Simulation summary

When Li2MgPH (P4/mbm) is calculated with r²SCAN+rVV10, the energy above the lowest-energy combination of other phases is 91 meV atom⁻¹.
When orthorhombic H₅KNaRh (Pmm2) is calculated with r2SCAN meta-GGA, the energy above the lowest-energy combination of other phases is 39 meV atom⁻¹.
We ran r2SCAN meta-GGA on trigonal potassium sodium hexafluorosilicate (P312) and found that its energy above the lowest-energy combination of other phases is 23 meV atom⁻¹.
We ran r²SCAN+D4 on monoclinic AlBr₆CuHg (C2) and found that its energy above the lowest-energy combination of other phases is 20 meV atom⁻¹.
When cubic AgLuPb (F4̄3m) is calculated with r2SCAN meta-GGA, the energy above the lowest-energy combination of other phases is 11 meV atom⁻¹ and the N(E_F) is 0.13 per eV per atom.
When monoclinic AsBa₃Br₃ (P2/m) is calculated with r²SCAN+rVV10, the energy above the lowest-energy combination of other phases is 38 meV atom⁻¹.
When tetragonal Br₈CdF₃₂Rb₆ (P422) is calculated with r²SCAN+rVV10, the energy above the lowest-energy combination of other phases is 19 meV atom⁻¹.
When KFeZnAs2 (I-4m2) is calculated with r2SCAN meta-GGA, the energy above the lowest-energy combination of other phases is -18 meV atom⁻¹.
When triclinic ordered K₀.₅Na₀.₅BeF₃ (P1) is calculated with r²SCAN+rVV10, the energy above the lowest-energy combination of other phases is 27 meV atom⁻¹.
When rhombohedral InO₄Pa (R3̄m) is calculated with r2SCAN meta-GGA, the energy above the lowest-energy combination of other phases is 67 meV atom⁻¹.
When cubic PdRuSc₂ (Fm3̄m) is calculated with r2SCAN meta-GGA, the energy above the lowest-energy combination of other phases is 44 meV atom⁻¹ and the N(E_F) is 0.32 per eV per atom.
When LiCuZrS3 (Cmcm) is calculated with r²SCAN+rVV10, the energy above the lowest-energy combination of other phases is 20 meV atom⁻¹.
When monoclinic sodium trifluoroberyllate (P2₁) is calculated with r²SCAN+rVV10, the energy above the lowest-energy combination of other phases is 26 meV atom⁻¹.
We ran r2SCAN meta-GGA on orthorhombic HgInMg₄ (Amm2) and found that its energy above the lowest-energy combination of other phases is 42 meV atom⁻¹ and its N(E_F) is 0.37 per eV per atom.
We ran r²SCAN+rVV10 on trigonal I₂Pb₃S₃Sn (P3m1) and found that its energy above the lowest-energy combination of other phases is 44 meV atom⁻¹.
When orthorhombic magnesium chloride (Pnma) is calculated with r²SCAN+rVV10, the energy above the lowest-energy combination of other phases is 7 meV atom⁻¹.
When cubic Be₄N₂S (Fd3̄m) is calculated with r2SCAN meta-GGA, the energy above the lowest-energy combination of other phases is 75 meV atom⁻¹.
When orthorhombic calcium stannate (Imma) is calculated with r2SCAN meta-GGA, the energy above the lowest-energy combination of other phases is 30 meV atom⁻¹.
We ran r2SCAN meta-GGA on trigonal HgMo₂PbS₄ (P3m1) and found that its energy above the lowest-energy combination of other phases is 52 meV atom⁻¹ and its N(E_F) is 0.13 per eV per atom.
When trigonal CsGeO₄V (P3m1) is calculated with r²SCAN+rVV10, the energy above the lowest-energy combination of other phases is 31 meV atom⁻¹.
When BaBiCl (I4/mmm) is calculated with r²SCAN+rVV10, the energy above the lowest-energy combination of other phases is 15 meV atom⁻¹ and the N(E_F) is 0.07 per eV per atom.
We ran HSE06 hybrid DFT on orthorhombic NaO₆ScTi₂ (Pmc2₁) and found that its energy above the lowest-energy combination of other phases is 16 meV atom⁻¹.
When orthorhombic NO₄PW (Cmc2₁) is calculated with r2SCAN meta-GGA, the energy above the lowest-energy combination of other phases is -14 meV atom⁻¹.
When hexagonal IrSiTh (P6₃/mmc) is calculated with r2SCAN meta-GGA, the energy above the lowest-energy combination of other phases is 25 meV atom⁻¹ and the N(E_F) is 0.88 per eV per atom.